DFT results

With r²SCAN, we obtain for Ag6Au5Ga [C2/m] a V/N of 17 Å^3/atom.